Sc2Te4Y, (001) slab, ≈13-Å-thick layer with the outermost Te substituted by S, indices in the ordered crystal's lattice basis | DFT-PBEsol | near-Fermi-level density of states (DOS, window half-width ≈ 0.2 eV) 0.578 states/eV per atom